Calculated properties

Formula, Case, Method, Remark, Result
an O vacancy with added 2 F near the interface of amorphous HfO2 on amorphous In3GaZn2O8, 0.5 Å into the amorphous In3GaZn2O8 from interface 2, HISS, one site in one model; the defect moves or rebonds away from this site; a lower structure may be missing; not checked against measurements, "reaction energy for defect passivation using F2 molecules as source or sink of atoms, Fermi level at the middle of the amorphous In3GaZn2O8 band gap (exothermic negative) -5.01 eV; energy change on passivating with 2 HF and liberating H2 (negative if exothermic), EF at mid-gap of amorphous In3GaZn2O8 1.07 eV"
defect complex of an oxygen vacancy and an added fluorine atom near the a-SiO2/a-InGaZnO4 heterointerface, 0.3 Å into the amorphous SiO2 from interface 1, HSE06, one site in one model; a nearby site is lower; a lower state of another sort isn't counted; not checked against measurements, "reaction energy for defect passivation using F2 molecules as source or sink of atoms, Fermi level at the middle of the amorphous InGaZnO4 band gap (exothermic negative) -4.06 eV; passivation reaction energy with HF as source and 1/2 H2 as by-product, EF at mid-gap of amorphous InGaZnO4 (negative if exothermic) -1.15 eV"
defect complex of an oxygen vacancy and an added fluorine atom near the a-Al2O3/a-InGaZnO4 heterointerface, 6.6 Å into the amorphous InGaZnO4 from interface 2, r²SCAN, one site in one model; a lower structure may be missing; not checked against measurements, "reaction energy for defect passivation using F2 molecules as source or sink of atoms, Fermi level at the middle of the amorphous InGaZnO4 band gap (exothermic negative) -3.41 eV; passivation reaction energy with HF as source and 1/2 H2 as by-product, EF at mid-gap of amorphous InGaZnO4 (negative if exothermic) -0.59 eV"